{"compound": "vacuum-separated HfO2 (111) slab containing 6 cation planes and constructed from the non-centrosymmetric orthorhombic structure (space group Pca2_1)", "system": "polar axis c, with 1 × (OH⁻ added on the positive face and H⁺ added on the negative face), doped with 2 Al for Hf and 1 O vacancy per 45 Å² cell, dopants in the outermost cation layer at the polarization's negative face", "method": "r²SCAN+rVV10", "remark": "this method missed its lab check; includes a lasting rearrangement of the host; the doped film is only metastable with the dopants in the middle", "dopant site energy relative to the mid-film position (negative = more stable) [eV per Al]": -0.808}
{"compound": "a free-standing (001) film of 6 cation layers cut from antipolar orthorhombic (Pbca) ZrO2", "system": "indexed on a 10.1 × 5.3 × 5.1 Å cell, bare, doped with 2 Al for Zr and 1 O vacancy per 53 Å² cell, dopants in the outermost cation layer", "method": "r²SCAN+rVV10", "remark": "this method missed its lab check; the doped film is only metastable with the dopants in the middle; includes a rearrangement of a face with the dopants in the middle", "dopant site energy relative to the mid-film position (negative = more stable) [eV per Al]": -1.133}